At the r2SCAN level, Ba1 Ge1 Si1 (P3m1, No. 156) shows an E_f of -0.5 eV atom⁻¹.
According to r2SCAN, fluorite-type CoSi2 (Fm-3m) has an E_f of -0.4 eV atom⁻¹. In experiments on it, the formation enthalpy is -24.6 kcal/mol (298 K).
According to HSE06+D3, Bi1 Cd1 I1 O2 (Pnma, No. 62) has an E_f of -1.0 eV atom⁻¹.
At the r2SCAN level, Ag1 Cs8 (I4/m, No. 87) shows an E_f of 0.1 eV atom⁻¹.